First-principles data

Ir2PdY3 [C2/m] | HSE | density of states within about 0.4 eV of the Fermi level 0.345 states/eV per atom
Ir2Si2TaZr [P21/m], niobium substitutional on tantalum (Nb_Ta), 1 out of 4 | OFR2 | density of states within about 0.4 eV of the Fermi level 0.478 states/eV per atom
Al6Cu6Ti [C2/m], neutral vacant copper site (Va_Cu) (site 1 of 2), 26-atom simulation cell | HSE | density of states within about 0.4 eV of the Fermi level 0.275 states/eV per atom
C2HfN2Ti3 [R-3m], neutral hafnium-on-titanium antisite (Hf_Ti) (next to 3 C and 3 N), 32-atom simulation cell | GGA-PBEsol | density of states within about 0.4 eV of the Fermi level 0.315 states/eV per atom
CuIn [C2/m], lead substitutional on indium (Pb_In) (next to 6 Cu and 6 In), 1 out of 15 | r²SCAN | density of states within about 0.4 eV of the Fermi level 0.255 states/eV per atom
CaLa2Pt2 [P4/mbm], neutral native platinum interstitial (Pt_i), 30-atom simulation cell | r2SCAN+SOC | density of states within about 0.4 eV of the Fermi level 0.717 states/eV per atom
Ga3La4Sn [Pmm2] | optPBE-vdW | density of states within about 0.4 eV of the Fermi level 1.008 states/eV per atom
Al2Co2Cu [R-3m], neutral vacant aluminum site (Va_Al), 35-atom simulation cell | GGA-PBEsol | density of states within about 0.4 eV of the Fermi level 0.985 states/eV per atom | spin polarisation near the Fermi level -43.63 % | net spin moment of the cell 14.2 μB | largest spin moment on one atom 1.329 μB